DFT results

Compound, Symmetry, Method, Remark, ΔE_mix vs. P63mc InSb and P63mc InP [meV/atom]
monoclinic ordered InSb0.25P0.75, Cm, HSE06 hybrid DFT, doubtful: it includes the strain energy of another functional's geometry, 48.17